CdO (cadmium oxide) (space group Pm-3n), (111) surface plane, 7.2 Å film by r2SCAN → valence band maximum below the vacuum level 6.07 eV